Calculated properties

Crystal, Symmetry, System, Method, Remark, Result
sinoite (Si2N2O), -, "C_N-V_N pair, charge +2, atom: C with 3 Si at 1.70 to 1.81 Å, part of the defect", r²SCAN ΔSCF, such values missed their lab check, C 1s core-level binding energy shift relative to substitutional C on the N site in charge state -1 3.09 eV; initial-state contribution to the C 1s core-level shift relative to substitutional C on the N site in charge state -1 3.49 eV; final-state screening term in ΔEB(C 1s) relative to C_N(q = -1) -0.40 eV
"bond-breaking step CH3OH* → CH2OH* + H* on chlorine-precovered iridium (111), 7.8 Cl nm⁻²", -, A = 1.03 nm², harmonic transition-state theory on RPBE//rev-vdW-DF2, "the layer rearranges into a higher form than its reference, and a lower one may exist; the barrier may be too high, as the path starts above the reactants' lowest state; the search may have missed a lower arrangement of the layer", "log10 of the reverse rate constant in s⁻¹ at 300 °C, per site at unit coverages 11.3"
a-InGaZnO (In:Ga:Zn = 1:3:6), -, "O atom (bonded to 3 In and 1 Zn at 2.12 to 2.41 Å), quenched sample no. 6, free of defects", HSE06 on r²SCAN geometries, "such values missed their lab check; a learned potential made the glass; the sign means little, as η is near 1", ¹⁷O quadrupolar coupling constant C_Q 4.28 MHz
monoclinic As2Se3, #14, "Cu_As center, Wyckoff position 4e, coordinated by 3 Se at 2.43 Å on average", HSE06 hybrid DFT, this method missed its lab check on levels, classical barrier for nonradiative electron capture in the -1 charge state 0.14 eV